DFT results

monoclinic V8Co3Pd9 (Cm) / PET-OMat-S (machine-learned potential) / ΔEf -0.1 eV/atom
tetragonal CaMgIn (P4/nmm) / HSE06 (remark: doubtful: it includes the strain energy of another functional's geometry) / ΔEf -0.4 eV/atom
monoclinic ScGa2AlO6 (C2/c) / LDA (remark: doubtful: it includes the strain energy of another functional's geometry) / ΔEf -2.9 eV/atom
tetragonal V7Ge (I4/mmm) / HSE06 (remark: doubtful: it includes the strain energy of another functional's geometry) / ΔEf -0.2 eV/atom
Ta5Al6 (Cmmm) / PET-OMAD-S (machine-learned potential) / ΔEf -0.2 eV/atom
Mn4Fe8CoNi (C2) / r2SCAN / ΔEf 0.1 eV/atom
rhombohedral W6Ni7 (R-3m) / HSE06 (remark: doubtful: it includes the strain energy of another functional's geometry) / ΔEf 0.2 eV/atom
HfNb3CN2 (Imm2) / MACE-MPA-0 (machine-learned potential) / ΔEf -1.0 eV/atom
Y2MnSe2S2 (Imma) / PET-OMat-S (machine-learned potential) / ΔEf -1.6 eV/atom
monoclinic PdAgO2 (P2/m) / WC (remark: doubtful: it includes the strain energy of another functional's geometry) / ΔEf -0.3 eV/atom
orthorhombic Ta3NbO8F4 (Pmm2) / PBEsol / ΔEf -3.0 eV/atom
cubic ordered BaMg0.25Cd0.75 (Im-3m) / HSE06 / ΔEf -0.2 eV/atom
trigonal Ta2W3Mo4 (P-3m1) / PBEsol / ΔEf -0.1 eV/atom
monoclinic W3MoGe2Si6 (C2/m) / SOGGA (remark: doubtful: it includes the strain energy of another functional's geometry) / ΔEf -0.5 eV/atom
monoclinic ZrSn2SSe5 (Cm) / LDA (remark: doubtful: it includes the strain energy of another functional's geometry) / ΔEf -0.7 eV/atom
Li2TiO3 (C2/c) / vdW-DF-cx / ΔEf -2.9 eV/atom; vs measured: Li2TiO3 (A): formation enthalpy -1670.7 kJ/mol (298 K)
In5BN3P3 (P3m1) / TM (remark: doubtful: it includes the strain energy of another functional's geometry) / ΔEf 0.1 eV/atom
rhombohedral BaCa6 (R-3) / MACE-MPA-0 (machine-learned potential) / ΔEf 0.0 eV/atom
monoclinic AuO (P21/c) / PBEsol / ΔEf -0.1 eV/atom
orthorhombic ordered InP0.5As0.5 (Pmn21) / HSE06 / ΔEf -0.3 eV/atom
alpha-LiN3 / HSE06 (remark: doubtful) / ΔEf 0.0 eV/atom; vs measured: formation enthalpy 10.8 kJ/mol (298 K)
tetragonal La2ScPd4Sb3 (P-4m2) / HSE06 / ΔEf -1.2 eV/atom
orthorhombic Mg3V2O8 (Cmce) / r2SCAN (remark: doubtful: it includes the strain energy of another functional's geometry) / ΔEf -2.9 eV/atom
monoclinic Cd4ZnSTeSe3 (C2) / LDA (remark: doubtful: it includes the strain energy of another functional's geometry) / ΔEf -0.5 eV/atom
monoclinic ordered Sn0.5Ge0.5O2 (C2/m) / PBEsol / ΔEf -1.6 eV/atom
monoclinic Tl2HfBr2I4 (C2/m) / PBEsol / ΔEf -1.1 eV/atom
hexagonal CsScS2 (P63/mmc) / SOGGA (remark: doubtful: it includes the strain energy of another functional's geometry) / ΔEf -1.7 eV/atom
rhombohedral V3Mo2 (R-3m) / PBEsol / ΔEf -0.1 eV/atom
hexagonal MoPd5 (P-62m) / PET-OMAD-S (machine-learned potential) / ΔEf -0.1 eV/atom
hexagonal Sc2As (P-62m) / LDA / ΔEf -1.1 eV/atom
rhombohedral BaRhCu2 (R3m) / LDA (remark: doubtful: it includes the strain energy of another functional's geometry) / ΔEf 0.0 eV/atom
tetragonal MgCu2GeTe4 (I-42m) / PBEsol / ΔEf -0.2 eV/atom